Calculated properties

Task: estimate the AM05 result for Mn3W2Si (space group P6_3/mmc) (uniaxial strain ∥ [0001]: -2.4%).
Answer: electronic density of states near the Fermi level (within about 0.4 eV) 1.111 states/eV per atom, degree of spin polarisation around E_F 25.06 % and highest spin moment of any atom 1.115 μB